First-principles data

* methyl-terminated amorphous SiO₂ with residual OH (2.8 Si-CH₃ and 1.4 OH per nm²), a model of SiOCH, tricarbonyl(trimethylenemethane)ruthenium adsorbed on a full inhibitor layer of HCOOH (bound by HCOOH + OH* → CHO2* + H2O; 1.4 per nm²), surface cell area 1.45 nm²: rev-vdW-DF2//r2SCAN+rVV10 (remark: not checked against measurements; one patch of a glass that a learned potential made; the slab may have a lower form) adsorption energy for molecular (undissociated) adsorption, negative if favourable -0.42 eV